crystal, symmetry, theory, remark, result
Ca2GeTe3, #164, DFT (LDA), doubtful, directionally averaged hole effective mass (harmonic mean) 0.986 m_0
SrTaNO2, #99, MS0, -, ΔHf -2.48 eV/atom